compound, symmetry, method, mean atomic volume [Å³ per atom]
Rb3La2CeS6, C2/m, r2SCAN+rVV10, 30